Computed values

Formula & Symmetry & Functional & Result \\
\hline
trigonal CaAg$_{2}$S$_{2}$ & P$\bar{3}$m1 & r²SCAN & electron polaron coupling constant α 0.817; stabilisation energy of the electron polaron 27 meV; polaron-renormalized electron effective mass 0.24 mₑ; mean longitudinal optical phonon energy 32 meV \\
trigonal Na$_{14}$Cd$_{2}$O$_{9}$ & P$\bar{3}$ & r²SCAN & electron polaron coupling constant α 1.80; stabilisation energy of the electron polaron 93 meV; polaron-renormalized electron effective mass 0.49 mₑ; hole Fröhlich coupling constant 10.3; mean longitudinal optical phonon energy 50 meV \\
alpha-BaZn$_{2}$As$_{2}$ & - & r²SCAN & electron polaron coupling constant α 0.600; stabilisation energy of the electron polaron 13 meV; polaron-renormalized electron effective mass 0.38 mₑ; hole Fröhlich coupling constant 0.540; hole polaron binding energy 12 meV; mean longitudinal optical phonon energy 21 meV \\
tetragonal NaMg$_{4}$V$_{3}$O$_{12}$ & I$\bar{4}$2d & r²SCAN & electron polaron coupling constant α 8.91; hole Fröhlich coupling constant 7.41; mean longitudinal optical phonon energy 74 meV \\